Within vdW-DF2, the point defect Ba(Sr) in Sr2Ca3LaTe6 [C2/m] (sublattice concentration 1/6) is found to have a density of states within about 0.4 eV of the Fermi level of 0.483 states/eV per atom. Within r²SCAN+D3(BJ)-ATM+SOC, TaMo3Se7Te [P1] is found to have a density of states within about 0.4 eV of the Fermi level of 0.317 states/eV per atom. Sc3SeS2 [Immm] was studied in SevenNet-0 (machine-learned potential), where its bulk modulus equals 87 GPa. CaOBr [C2/m] was studied in rVV10, where its volume equals 22 Å³ per atom. Sc2Pd3Au4 [C2/m] was studied in PBEsol, where its formation energy equals -0.7 eV per atom. A neutral O vacancy (site 1 of 3) in Sr2CuP2O8 [C2/m] (26-atom cell, from the pure elements) was studied in PBEsol (remark: not the ground state), where its formation energy equals 4.5 eV. A sheet of YFBr2 [Immm] (3 layers) was studied in HSE06+D3, where its mean distance to the nearest neighbour equals 2.482 Å, its height between the outermost atoms equals 17.34 Å and its mean spacing of the layers equals 6.753 Å. a (001)-oriented ScZr2Bi surface [Cmcm] (thickness t = 8.5 Å) was studied in r2SCAN, where its density of states within about 0.2 eV of the Fermi level equals 1.071 states/eV per atom. Within PBEsol, a (100)-oriented CaCo2B2N surface [I4/mmm] (thickness t = 6.9 Å) is found to have a work function of 4.0 eV. a (10-10)-oriented Y2ZrIr3 surface [P6_3/mmc] (thickness t = 14.6 Å) was studied in PBEsol, where its work function equals 3.6 eV. Within HSE06, Se substituting for S in Cu2ZnSiS2Te2 [Fmm2] (1 in 8) (remark: doubtful: it includes the strain energy of another functional's geometry) is found to have a substitution energy of 0.2 eV. The neutral point defect S(i) in Hg2Zn4S3Se3 [P1] (24-atom host supercell, chemical potentials taken from the elemental phases) was studied in TM (remark: doubtful: it includes the strain energy of another functional's geometry), where its formation energy equals 1.2 eV. HfPdAgAl [F-43m] was studied in PET-OMAD-S (machine-learned potential), where its volume equals 17 Å³ per atom. a (0001)-oriented Ba3RhC3N3 surface [P6_3/m] (thickness t = 11.5 Å) was studied in r2SCAN, where its surface energy equals 0.6 J/m². a (100)-oriented ordered Rb0.5Li0.5Br surface [Immm] (thickness t = 6.4 Å) was studied in PBEsol+D3 (remark: doubtful: it includes the strain energy of another functional's geometry), where its surface energy equals 0.4 J/m². Within PBEsol, a (010)-oriented La6P5S surface [C2/m] (thickness t = 18.9 Å) is found to have a density of states within about 0.2 eV of the Fermi level of 0.258 states/eV per atom. Within HISS, a free-standing 2D crystal of ordered GaTe0.5S0.5 is found to have a theoretical widest gap near the Fermi level of 2.053 eV and a theoretical gap between filled and empty levels of 2.053 eV. a (11-20)-oriented SrSnS3 surface [R-3] (thickness t = 10.2 Å) was studied in r²SCAN+rVV10, where its surface energy equals 0.5 J/m². Within HSEsol, a (001)-oriented Ti2MoGe2Si4 surface [C222] (thickness t = 19.6 Å) is found to have a density of states within about 0.2 eV of the Fermi level of 0.439 states/eV per atom. Mo5WGe6Si6 [Amm2] was studied in HSE06 (remark: doubtful: it includes the strain energy of another functional's geometry), where its formation energy equals -0.3 eV per atom. Within r2SCAN, P substituting for S in Ag2Al2SSe3 [C2] (1 in 4) is found to have a lattice constant a of 12.31 Å, a lattice constant b of 6.023 Å, a lattice constant c of 5.818 Å, a mean distance from the doped site to its 4 nearest neighbours of 2.367 Å and a change in volume per atom of -0.126 %. Ga3PAsSb [Cm] was studied in revTPSS (remark: doubtful: it includes the strain energy of another functional's geometry), where its formation energy equals -0.2 eV per atom. The neutral point defect H(i) in Pd2InO4 [I4_1/a] (28-atom host supercell, chemical potentials taken from the elemental phases) was studied in PET-OMAD-S (machine-learned potential), where its formation energy equals -0.7 eV. Within PBEsol, a (11-20)-oriented Ta4SnC2P surface [P-6m2] (thickness t = 8.1 Å) is found to have a work function of 4.2 eV. Within WC, Pb substituting for In (next to 4 Ag and 6 Au) in Au3Ag2In3 [C2/m] (1 in 9) is found to have a density of states within about 0.4 eV of the Fermi level of 0.300 states/eV per atom. Within r2SCAN, the neutral point defect Mg(Ag) in Mg2Au2Ag [P4/mbm] (simulation box of 30 atoms) is found to have a density of states within about 0.4 eV of the Fermi level of 0.280 states/eV per atom. A (100) film of BaFeSi3 (about 8 Å thick (on the ordered crystal's own axes)) was studied in LDA, where its magnetic moment equals 0.2 μB per atom. The neutral point defect V(Al) (next to 6 Al, 2 Pt and 6 Rh) in Rh5PtAl6 [Cmmm] (36-atom host supercell, chemical potentials taken from the elemental phases) was studied in MACE-MPA-0 (machine-learned potential), where its formation energy equals 2.0 eV. Within optB88-vdW, a thin (110)-oriented layer of Sr4ZnIn (approximately 8 Å thick) is found to have a density of states within about 0.2 eV of the Fermi level of 0.868 states/eV per atom. The neutral point defect Sb(Bi) in BiSbAs2 [Pm] (simulation box of 32 atoms) was studied in optB86b-vdW, where its density of states within about 0.4 eV of the Fermi level equals 0.167 states/eV per atom. Within HISS+SOC, a (010)-oriented double perovskite Ca2ScSbO6 surface (thickness t = 11.3 Å) is found to have an electron affinity of 2.9 eV. ordered InAs0.25P0.125Sb0.625 [Cm] was studied in PET-MAD-S 1.6+D3(BJ) (machine-learned potential), where its formation energy equals -0.2 eV per atom.